compound & space group & case & theory & remark & result \\
\hline
hydroxylated ($\bar{1}$11) surface of monoclinic ZrO$_2$, with 4.5 bridging OH groups per nm² & - & reaction [C4H8O]H* + Hf(NMe2)4 → [C4H8O]Hf(NMe2)3* + HNMe2 (Hf(NMe2)4 = tetrakis(dimethylamido)hafnium) at a full inhibitor layer of butanal (bound by butanal + H* → C4H9O*; 3.0 per nm²), less one molecule per cell,, cell footprint 1.33 nm² & r²SCAN+rVV10 & not checked against measurements; the separated products may be too high & reaction energy between isolated reactants and isolated products -1.17 eV \\
gaseous ethylmethylamine (HNEtMe) & - & C atom (bonded to 2 H, N and C), in the isolated-molecule limit & HSE06 ΔSCF on r²SCAN+rVV10 geometries & - & C 1s photoelectron peak position on a vacuum-referenced binding-energy scale calibrated with one experimental line 291.35 eV; C 1s BE shift from C with 4 bonded H neighbors in CH$_4$ vapor 0.51 eV \\
cubic zinc-blende (F-43m) Al$_{0.83}$Sc$_{0.17}$N with 6.25% O on the anion sublattice and compensating cation vacancies on 2.08% of cation sites & - & zero stress, one Al$_{39}$Sc$_8$N$_{45}$O$_3$ special quasirandom structure (SQS) & r²SCAN+rVV10 & - & Q$_{Bader}$(Al), mean 2.49 e; Q$_{Bader}$(Sc), mean 1.88 e; Q$_{Bader}$(N), mean -2.39 e; Q$_{Bader}$(O), mean -1.59 e \\
SiClI$_2$(ads) → SiClI(ads) + I(ads) on Si-terminated PtSi(011) (axes b < a < c) & - & - & harmonic transition-state theory on rev-vdW-DF2 & this method missed its lab check on barriers; a bond is so stretched that an adsorbate may be little more than its pieces; further bonds break past the saddle & log10(k$_1$/s⁻¹), forward step, T = 200 °C 12.1; log10(k$_1$/s⁻¹), forward step, T = 300 °C 12.2; log10(k$_1$/s⁻¹), forward step, T = 400 °C 12.2 \\
gallium zinc oxide (amorphous, 1 Ga per 1 Zn) & - & Zn atom (bonded to 4 O; 3.53 Å from the defect) at an O vacancy (charge 0; the missing O was bonded to 2 Ga and 1 Zn; nearest metals Ga at 1.4 Å, Zn at 1.8 Å, Ga at 2.1 Å, Ga at 3.3 Å and Zn at 3.3 Å) & LAK on r²SCAN geometries & such values missed their lab check; a learned potential made the glass & QCC C_Q for Zn-67 -24.2 MHz \\
Hf$_{0.5}$Zr$_{0.5}$O$_2$ with the monoclinic P21/c structure, La acceptors on 6.25% of the cation sublattice, O-site vacancies (1.56%) providing charge compensation & - & film constrained in plane to the (111) net of the polar phase, biaxially strained by -3%, own lowest-energy orientation, alloy modeled by one Hf$_{15}$Zr$_{15}$La$_2$O$_{63}$ SQS & r²SCAN+rVV10 & not checked against measurements & pseudocubic short-axis length 5.119 Å; middle pseudocubic lattice parameter 5.146 Å; longest edge of the pseudocubic cell 5.236 Å \\
2H-WSe$_2$ & P6$_3$/mmc & nickel at the tungsten position & HSE06 & this method missed its lab check on levels & zero-phonon energy for electron capture at a centre of charge 0 0.84 eV; relaxation energy for electron capture in charge state 0 0.06 eV; luminescence peak if a centre of charge 0 captures an electron radiatively 0.77 eV; emission FWHM at room temperature for electron capture in charge state 0 0.13 eV \\
InGaZnO$_4$ with an amorphous structure & - & In atom (bonded to 5 O; 3.92 Å from the defect) at an O vacancy holding two H (charge 0; as two H on metals; the missing O was bonded to 2 In and 1 Ga; nearest metals In at 2.0 Å, Ga at 2.0 Å, In at 2.9 Å, Ga at 3.6 Å and Ga at 3.9 Å) & LAK on r²SCAN geometries & such values missed their lab check, which had only other elements; a learned potential made the glass; includes a lasting rearrangement of the glass & quadrupole coupling constant C_Q of ¹¹⁵In -145 MHz \\
gas-phase reaction HfMe(OMe)3 → HfMe(OMe)2 + OMe & - & - & a collision-limit estimate on ωB97M-V//PBE0-D3(BJ) & not checked against measurements & log10 of the upper limit to the high-pressure-limit rate constant (s⁻¹) at 200 °C -36.4; log10 of the upper limit to the high-pressure-limit rate constant (s⁻¹) at 300 °C -26.6; log10 of the upper limit to the high-pressure-limit rate constant (s⁻¹) at 400 °C -19.7 \\
aqueous [Ni(NH3)4(H2O)2]²⁺ & - & octahedral, triplet & B3LYP-D4/C-PCM with no outer waters & - & maximum harmonic vibrational wavenumber 3833 cm⁻¹ \\
H-passivated Si(100)-2×1 with each dimer atom bonded to one H & - & reaction Si-H* + MoO2Cl2 → Si-(MoO2Cl2·H)*, cell footprint 1.18 nm² & r²SCAN+rVV10 & not checked against measurements & reaction energy with the products still adsorbed, referenced to the separated reactants -0.62 eV \\
porous carbon-doped oxide (SiCOH) with a methyl-to-silicon ratio of 2:3 (Si$_{27}$C$_{18}$O$_{45}$H$_{54}$ supercell) & - & reaction Si-O + H2O → Si-OH + H-O of one molecule with one Si-O bond, single site picked for low TS energy, d(Si–O) = 1.61 Å, attacked Si coordination 4 O, leaving O coordination 2 Si, ∠Si–O–Si = 148°, results for the product & r²SCAN+rVV10 & the glass is a bond-switching model & distance between the attacked Si and the leaving O 3.06 Å; r(Si_attacked–O_molecule) 1.62 Å; distance of the transferred hydrogen atom from the molecule's oxygen atom 3.06 Å; d(O_leaving–H_transferred) 0.98 Å \\
pseudomorphic Al on Pd(110) & - & - & PBEsol & the same calculation in r2SCAN+rVV10 missed its lab check on wetting & film growth energy per atom for ML 1 with unstrained bulk metal as the reference (negative sign = wetting) -2.18 eV; layer-resolved formation energy per atom, ML 2, relative to unstrained bulk metal 0.03 eV; layer-resolved formation energy per atom, ML 3, relative to unstrained bulk metal -0.19 eV; formation energy of the first monolayer per unit area, from the bulk metal and the bare substrate -3.28 J m⁻²; monolayer binding energy per adatom, relative to atoms in vacuum, for the first ML (> 0 if bound) 5.98 eV; energy per atom to bury the first monolayer beneath the top substrate layer -0.14 eV \\
gas-phase dissociative ionization e⁻ + AlPhCl → AlPh⁺ + Cl + 2 e⁻ & - & - & ωB97M-V//ωB97X-D3(BJ) & not checked against measurements & minimum energy thermochemically required for the reaction at 0 K 11.06 eV \\
the reaction BHOH* → BH* + OH* on Mo(321) & - & - & RPBE//rev-vdW-DF2 & not checked against measurements & ΔE$_{rxn}$ (species adsorbed separately) -0.66 eV \\
AlN & - & chlorine interstitial defect, [defect] = 1×10²⁰ cm⁻³, q = +1, ignoring scattering from mobile carriers & r²SCAN + T-matrix and Boltzmann transport & this method missed its lab check on dopants that give free carriers; the defect's scattering is probably a little low & κ$_{lat}$ perpendicular to c at room temperature 141 W/mK; phonon thermal conductivity parallel to the c-axis at room temperature 131 W/mK \\
bare (0001) face of ruthenium & - & (ethylcyclopentadienyl)(pyrrolyl)ruthenium adsorbed, A = 1.01 nm², P = 10 Pa & transition-state theory on optB88-vdW//r²SCAN+rVV10 & not checked against measurements; crowded by its periodic images; the adsorbed molecule has a nearly broken bond & log₁₀ of the equilibrium fractional surface coverage of the undissociated molecule at 250 °C, reactions excluded 0.0 \\
Ba$_3$Rh$_4$Ge$_{16}$ & I4/mmm & at the r2SCAN equilibrium geometry & PBEsol & - & average Fermi velocity 4.19 ×10⁵ m/s \\
a-TiO$_2$ (4.1 OH/nm²) bearing O-MoO$_2$Cl* from O-H* + MoO$_2$Cl$_2$ → O-MoO$_2$Cl* + HCl & - & reaction MoO2Cl* + H2 → MoHOCl(OH)*, cell footprint 1.46 nm² & r²SCAN+rVV10 & one patch of a glass that a learned potential made; the precursor's own reaction is doubtful & H–O separation at the saddle point for the bond that forms 1.29 Å; Mo–H separation at the saddle point for the bond that forms 1.89 Å; interatomic H–H distance at the TS for a bond that breaks 0.96 Å; lower bound on the magnitude of the imaginary vibrational frequency at the transition state 1356 cm⁻¹ \\
C on Sb's site in free-standing monolayer antimonene (buckled honeycomb) & - & - & r²SCAN+rVV10 & - & most stable charge state for E$_F$ at midgap 0.00 e \\
oxygen interstitial in the subsurface region of Al$_3$Ti(110) (Al-terminated) & - & O coverage 10.0 atoms/nm² (7 per cell), most weakly bound atom at its most stable site 2.15–5 Å below the surface, the rest staying adsorbed & rev-vdW-DF2 & the layer reconstructs the surface, and other reconstructions may be lower & maximum host-atom displacement induced by all O atoms in the cell 1.05 Å; lattice distortion energy of the host per cell, induced by all O atoms together 2.29 eV \\
an O vacancy with added H near the interface of amorphous HfO2 on amorphous SiO2 & - & 0.3 Å into the amorphous HfO2 from interface 1 & HSE06 & one site in one model & net spin moment, q = +1 0.00 μ_B; shortest bond length of the H atom, to Si, charge state +1 1.493 Å; net atomic charge on the H atom from IAO population analysis, charge state +1 -0.22 e \\
amorphous oxide with a metal composition of In:Ga:Zn = 3:2:1 & - & Zn atom (bonded to 4 O; 3.99 Å from the defect) at an O vacancy holding two H (charge 0; as two H on metals; the missing O was bonded to 2 In and 1 Zn; nearest metals In at 2.0 Å, Zn at 2.3 Å, In at 2.4 Å, Ga at 2.8 Å and Ga at 3.4 Å) & r2SCAN & not checked against measurements; a learned potential made the glass; with the core hole its sign may differ & initial-state Zn 1s core-level shift (CLS) from the mean Zn binding energy in the defect-free film 0.61 eV; initial-state zinc 1s core-electron binding energy minus that of the same atom without the defect 0.10 eV \\
amorphous oxide with a metal composition of In:Ga:Zn = 1:1:2 & - & O atom (neighbours Ga at 1.86 Å (which has 4 O), Zn at 1.93 Å (4 O), In at 2.08 Å (4 O); 2.6 Å from the defect) at interstitial H (charge -1; as H on metal; nearest metals Zn at 1.7 Å, In at 1.9 Å, Ga at 2.9 Å, Zn at 3.4 Å and Zn at 3.5 Å) & HSE06 on r²SCAN geometries & such values missed their lab check; a learned potential made the glass; usually not the lowest form at this charge & electric quadrupole coupling constant C_Q of the O-17 nucleus 4.00 MHz; electric-field-gradient (EFG) asymmetry η 0.64 \\
wurtzite AlN containing 16.7 at.% lutetium relative to total cations & - & (0001) layer under equibiaxial strain of +3%, one Al$_{40}$Lu$_8$N$_{48}$ special quasi-random cell, domain-wall-free polarity inversion through the h-BN-like layered structure & LDA & the same calculation in r2SCAN+rVV10 missed its lab check; real films switch at far lower fields & intrinsic coercive field from the maximum slope of the switching path, forward 17.5 MV/cm; homogeneous-switching coercive field from the path's steepest slope, backward 17.5 MV/cm \\
an isolated pair of neutral Tc and Bi atoms & - & lowest electronic state found, positive if the Bi end is positive & scalar-relativistic r²SCAN & - & net electric dipole at a pair distance of 0.4 Å -3.59 D; net electric dipole at a pair distance of 0.45 Å -3.14 D; net electric dipole at a pair distance of 0.5 Å -6.08 D; net electric dipole at a pair distance of 0.6 Å 3.43 D; net electric dipole at a pair distance of 0.7 Å 2.95 D; net electric dipole at a pair distance of 0.8 Å 2.84 D \\
wurtzite GaN containing 8.33 at.% antimony relative to total cations & - & zero stress, one Ga$_{44}$Sb$_4$N$_{48}$ special quasirandom structure (SQS) & PBEsol & not checked against measurements; the gap is narrow, which makes responses unsure & k_t² 0.0 % \\
the reaction CH3CH(CH3)O* → CH3CHCH3* + O* on Si-terminated C54-TiSi2(111) & - & - & r²SCAN+rVV10//rev-vdW-DF2 & the same calculation in rev-vdW-DF2 missed its lab check & forward activation barrier from the adsorbed reactant 1.08 eV \\
reaction Al(N(CH3)2)3Br* → Al(N(CH3)2)2Br* + N(CH3)2* on Al-terminated γ-TiAl(110) & - & - & harmonic transition-state theory on RPBE//rev-vdW-DF2 & - & log10(k$_1$/s⁻¹), forward step, T = 200 °C 7.5; log10(k$_1$/s⁻¹), forward step, T = 300 °C 8.5; log10(k$_1$/s⁻¹), forward step, T = 400 °C 9.2; log10 of the reverse rate constant in s⁻¹ at 300 °C, per site at unit coverages 1.4 \\
(41$\bar{5}$2) twin–matrix interface in WC-type WC & - & - & PBEsol & not checked against measurements & work of separation 4.76 J m⁻² \\
TiCl$_4$ adsorbate on a bare β-Ga$_2$O$_3$(010) slab & - & adsorbed without dissociation, 0.73/nm² & r²SCAN+rVV10 & not checked against measurements; partly dissociated, with a bond stretched by over 18%; the surface is metastable, as it has a lower form; a bond of the surface opens & adsorption energy, defined as E(adsorbate/surface) − E(surface) − E(free adsorbate) -3.40 eV \\
a free-standing (001) film of 6 cation layers cut from polar orthorhombic (Pca21) ZrO2 & - & polar axis c, 1×2 cell, with 2 × (OH⁻ added on the positive face and H⁺ added on the negative face), doped with 1 Si for Zr per 53 Å² cell, dopants in the outermost cation layer at the polarization's negative face & r²SCAN+rVV10 & not checked against measurements; sensitive to the arrangement of H & doping-induced change in the vacuum level difference (positive polar surface minus negative polar surface) -0.96 eV \\